Q: What does r2SCAN meta-GGA give for Cr5GaSe8 in F-43m (at 600 K)?
A: The phonon frequency below which 50% of the heat is carried is 46 cm-1 and the phonon frequency below which 90% of the heat is carried is 105 cm-1.

Task: estimate the r2SCAN and r2SCAN+rVV10 result for PtK2Se2 in Immm.
Answer: electronic contribution to the dielectric constant 5.56, vibrational part of the static dielectric constant 3.04, optical index n 2.36, double refraction 0.953, sub-bandgap reflectance 0.164 and electronic polarizability αe 19.0 Å³ per formula unit

Task: estimate the r2SCAN meta-GGA result for AlNiS2 in I212121.
Answer: vibrational free energy at 50 K 48 meV atom⁻¹, vibrational free energy at 100 K 45 meV atom⁻¹, vibrational free energy at 200 K 32 meV atom⁻¹, vibrational free energy at 298 K 10 meV atom⁻¹, vibrational free energy at 600 K -98 meV atom⁻¹ and vibrational free energy at 1000 K -298 meV atom⁻¹

Q: What does HSE06 with spin–orbit coupling give for n-type conduction in Bi2Ba2O5 in P21/c?
A: The Seebeck coefficient at 600 K and a carrier concentration of 1e+18 cm⁻³ is -523 μV K⁻¹, the Seebeck coefficient at 600 K and a carrier concentration of 1e+19 cm⁻³ is -326 μV K⁻¹, the Seebeck coefficient at 600 K and a carrier concentration of 1e+20 cm⁻³ is -148 μV K⁻¹ and the Seebeck coefficient at 600 K and a carrier concentration of 1e+21 cm⁻³ is -37 μV K⁻¹.

Q: What does r2SCAN+rVV10 give for CdBiO2Cl in P21/m?
A: The formation energy from the elements is -1.44 eV per atom.

Task: estimate the r2SCAN and HSE06 result for SnCr2MgSe6 in R3.
Answer: ν of the strongest IR band 268 cm-1, integrated intensity of the strongest infrared absorption band 712 km/mol, ΣI_IR 2740 km/mol and highest polar LO phonon frequency 286 cm-1

Q: What does HSE06 with spin–orbit coupling give for free holes in TiMg3BaN4 in Cm?
A: The max. power factor/τ (T = 300 K) is 11 ×10¹⁰ W/(m K² s), the max. power factor/τ (T = 600 K) is 30 ×10¹⁰ W/(m K² s) and the max. power factor/τ (T = 900 K) is 39 ×10¹⁰ W/(m K² s).

Q: What does r2SCAN meta-GGA give for CrZn3N4 in Pmn21 (at 300 K)?
A: The median mean free path of heat-carrying phonons is 350 nm, the median speed of heat-carrying phonons is 3.2 km/s and the median lifetime of heat-carrying phonons is 69 ps.

Task: estimate the r2SCAN with spin–orbit coupling result for n-type conduction in rubidium bromate in R3m.
Answer: Seebeck coefficient at room temperature and a carrier concentration of 1e+18 cm⁻³ -473 μV K⁻¹, Seebeck coefficient at room temperature and a carrier concentration of 1e+19 cm⁻³ -279 μV K⁻¹, Seebeck coefficient at room temperature and a carrier concentration of 1e+20 cm⁻³ -118 μV K⁻¹ and Seebeck coefficient at room temperature and a carrier concentration of 1e+21 cm⁻³ -49 μV K⁻¹

Q: What does r2SCAN+rVV10 give for SrCaZnAs2 in Cmc21 (at 600 K)?
A: The size of cubic forces relative to harmonic forces in per cent for classical thermal motion is 26, the four-phonon scattering as a percentage of all scattering of heat-carrying phonons is 13 and the percentage of lattice thermal conductivity from wave-like tunnelling is 17.

Task: estimate the r2SCAN with spin–orbit coupling result for free holes in indium oxide in Pbca (remark: The holes are so heavy that they may hop rather than move in bands, which the calculation assumes).
Answer: Seebeck coefficient at 600 K and a carrier concentration of 1e+18 cm⁻³ 887 μV K⁻¹, Seebeck coefficient at 600 K and a carrier concentration of 1e+19 cm⁻³ 689 μV K⁻¹, Seebeck coefficient at 600 K and a carrier concentration of 1e+20 cm⁻³ 490 μV K⁻¹ and Seebeck coefficient at 600 K and a carrier concentration of 1e+21 cm⁻³ 292 μV K⁻¹

Task: estimate the HSE06 with spin–orbit coupling result for AuAgTe in C2/m.
Answer: thermopower S at room temperature (undoped, direction of third-highest electrical conductivity) 2 μV K⁻¹, thermopower S at 600 K (undoped, direction of third-highest electrical conductivity) 4 μV K⁻¹ and thermopower S at 900 K (undoped, direction of third-highest electrical conductivity) 4 μV K⁻¹